Simulation summary

InBN₂ (#187) by r2SCAN+rVV10 (remark: doubtful: two programs disagree under rev-vdW-DF2) -> lattice constant c 6.654 Å